Calculated properties

* Zn2CdS2Se (space group No. 160): DFT (LDA) volume 21.6 Å³/atom
* ZrTiPd (space group P4/nmm): PET-OMAD-S (machine-learned potential) (remark: doubtful: it relaxed to a cell whose proportions differ from the given one's by over 8%) volume 17.4 Å³/atom